{"formula": "trigonal Hf₂CoCu₃Al₂", "sg": "P3m1, trigonal", "case": "neutral vacancy on the Al sublattice (next to 3 Co and 3 Cu), 32-site supercell, all Δμ = 0 relative to the elemental phases", "xc": "PBEsol", "formation enthalpy [eV]": 3.5}
{"formula": "cubic NbFe₄Pd", "sg": "F-43m, cubic", "case": "neutral antisite Nb on the Pd sublattice, calculated in a cell of 24 atoms", "xc": "r2SCAN-L", "density of states within about 0.4 eV of the Fermi energy [states/eV per atom]": 0.934, "spin polarisation in the vicinity of the Fermi level [%]": -20.61, "total spin moment ms of the cell [μ_B]": 28.33, "maximum local spin moment [μ_B]": 2.063}
{"formula": "PtZn3", "sg": "Pm-3m", "case": "Co substituting for Pt, 1 in 8", "xc": "PBEsol", "substitutional energy [eV]": 1.3}
{"formula": "Rb4SSe", "sg": "P4/mmm", "xc": "LDA", "electron effective mass [mₑ]": 0.31}
{"formula": "tetragonal Ca₂Pt₄GaSn₃", "sg": "P-4m2, tetragonal", "case": "neutral Ca interstitial, 30-site supercell, all Δμ = 0 relative to the elemental phases", "xc": "PET-OMat-S (machine-learned potential)", "formation enthalpy [eV]": 1.0}
{"formula": "monoclinic WIr₃Co₂", "sg": "C2/m, monoclinic", "xc": "SevenNet-l3i5 (machine-learned potential)", "frequency of the lowest Γ-point optical mode (negative values denote imaginary frequencies) [cm⁻¹]": 48.99}
{"formula": "tetragonal Ba₅AgZn₄", "sg": "P4/mmm, tetragonal", "xc": "r²SCAN", "density of states within about 0.2 eV of the Fermi energy [states/eV per atom]": 0.860}
{"formula": "monoclinic ordered Zr₀.₅Ti₀.₅SnTe₄", "sg": "C2/m, monoclinic", "xc": "r2SCAN+D3(BJ)", "ΔEf [eV per atom]": -0.5}
{"formula": "Nb2WSi4Ge2", "sg": "C2", "xc": "PBEsol", "polycrystalline P-wave velocity [km s⁻¹]": 6.921, "polycrystalline shear wave velocity [km s⁻¹]": 4.249, "ΘD (elastic) [K]": 572.5}
{"formula": "rhombohedral ordered In₀.₇₅Al₀.₂₅As", "sg": "R-3m, rhombohedral", "case": "Sn atom occupying an In lattice site (site 2 of 2), on 1 of 12 sublattice sites", "xc": "HSE06", "remark": "doubtful: it includes the strain energy of another functional's geometry", "substitutional energy [eV]": 0.0}
{"formula": "orthorhombic Zr₃CoGe₂ (100)", "sg": "Pnma, orthorhombic", "case": "10.6 Å thin film", "xc": "PBEsol", "work function Φ [eV]": 4.1}
{"formula": "cubic Rh₃Ni (111)", "sg": "Pm-3m, cubic", "case": "8.6 Å thin film", "xc": "LDA", "remark": "doubtful", "magnetic moment [Bohr magnetons per atom]": 0.4}
{"formula": "hexagonal ordered Mg₀.₈₇₅Zn₀.₁₂₅", "sg": "P-6m2, hexagonal", "case": "neutral vacancy on the Zn sublattice, 48-site supercell, μ_Zn at the Zn-rich limit", "xc": "rVV10", "remark": "doubtful: it includes the strain energy of another functional's geometry", "formation enthalpy [eV]": 1.0}
{"formula": "trigonal HfZr₂MoN₄", "sg": "P3m1, trigonal", "case": "Ti atom occupying a Hf lattice site, on 1 of 4 sublattice sites", "xc": "r²SCAN", "remark": "doubtful", "substitutional energy [eV]": -0.1}
{"formula": "D019 MoCo₃", "sg": "P6₃/mmc, hexagonal", "case": "Re atom occupying a Mo lattice site, Re doping level: 25%", "xc": "PBEsol", "lattice constant a [angstrom]": 5.032, "c lattice constant [angstrom]": 4.027, "average of the 12 shortest interatomic distances from the doping site [angstrom]": 2.504, "relative change in mean atomic volume [%]": -0.348}
{"formula": "tetragonal In₉Sn₂Bi", "sg": "P4/mmm, tetragonal", "case": "neutral antisite Bi on the Sn sublattice, calculated in a cell of 24 atoms", "xc": "r²SCAN", "remark": "doubtful: the cells may differ in a second way, such as a distortion that only some of them made, so their differences needn't come from the stated change", "largest atomic shift in the host crystal [angstrom]": 0.433}
{"formula": "ZrCu5Al7", "sg": "C2", "case": "neutral Cu-on-Al antisite (next to 6 Al and 4 Cu), 26-atom cell", "xc": "r²SCAN", "mean outward NN displacement Δr around the defect [angstrom]": -0.049, "largest atomic shift in the host crystal [angstrom]": 0.161}
{"formula": "cubic WCrFeAl", "sg": "F-43m, cubic", "case": "neutral antisite Cr on the Al sublattice, 32-site supercell, all Δμ = 0 relative to the elemental phases", "xc": "OFR2", "remark": "doubtful: it includes the strain energy of another functional's geometry", "formation enthalpy [eV]": 0.4}
{"formula": "La2MnIr3", "sg": "R-3m", "case": "neutral Ir vacancy, 24-atom cell", "xc": "PBEsol", "density of states within about 0.4 eV of the Fermi energy [states/eV per atom]": 0.725, "spin polarisation in the vicinity of the Fermi level [%]": -11.38, "total spin moment ms of the cell [μ_B]": 11.28, "maximum local spin moment [μ_B]": 2.937}
{"formula": "tetragonal SiSe₂ (silicon(IV) selenide)", "sg": "P-4m2, tetragonal", "case": "2D sheet, 1-layer slab", "xc": "LDA+SOC", "hole eff. mass (directional harmonic avg.) [mₑ]": 0.510}
{"formula": "Sr2SnSb2", "sg": "P4/mbm", "case": "(100) surface, 4.1 Å film", "xc": "HSEsol+SOC", "computed energy band gap [eV]": 0.0}
{"formula": "monoclinic Ge₂N₂O", "sg": "Cm, monoclinic", "case": "Li atom occupying a Ge lattice site, on 1 of 12 sublattice sites", "xc": "r²SCAN", "substitutional energy [eV]": 5.2}
{"formula": "cubic MgScNi₄", "sg": "F-43m, cubic", "case": "neutral vacancy on the Sc sublattice, 24-site supercell, all Δμ = 0 relative to the elemental phases", "xc": "r²SCAN", "formation enthalpy [eV]": 3.6}
{"formula": "CdSn2I6", "sg": "C2/m", "case": "sheet, 1 layer", "xc": "LDA", "E_vac − E_CBM [eV]": 4.1}
{"formula": "cubic CoSe₂ (cobalt diselenide)", "sg": "Fd-3m, cubic", "case": "(001)-oriented surface, 9.6 Å thin film", "xc": "HSE06", "density of states within about 0.2 eV of the Fermi energy [states/eV per atom]": 0.502}
{"formula": "trigonal Y₂Cu₆Al (11-20)", "sg": "P-3m1, trigonal", "case": "10.7 Å thin film", "xc": "r2SCAN+SOC", "work function Φ [eV]": 4.2}
{"formula": "tetragonal IrCoNi₄Al₆", "sg": "I4mm, tetragonal", "xc": "r²SCAN", "lattice constant a [angstrom]": 4.032, "c lattice constant [angstrom]": 17.72}
{"formula": "trigonal CV₂", "sg": "P-3m1, trigonal", "xc": "r2SCAN-L", "density of states within about 0.4 eV of the Fermi energy [states/eV per atom]": 0.572}
{"formula": "LaZrSbO6", "sg": "P312", "case": "(11-20) surface, 8.1 Å film", "xc": "MACE-MPA-0 (machine-learned potential)", "specific surface energy [J m-2]": 1.1}
{"formula": "tetragonal HfNiAl₅", "sg": "P4/mmm, tetragonal", "xc": "r²SCAN", "density of states within about 0.4 eV of the Fermi energy [states/eV per atom]": 0.358}
{"formula": "Hf6VSb2", "sg": "P31m", "xc": "PBEsol+DMFT", "maximum PM-phase persistent d-shell moment [μ_B]": 0.279, "maximum equal-time d-shell moment [μ_B]": 1.891}
{"formula": "cubic LiNi₂Si (110)", "sg": "Fm-3m, cubic", "case": "7.7 Å thin film", "xc": "HISS", "density of states within about 0.2 eV of the Fermi energy [states/eV per atom]": 0.302}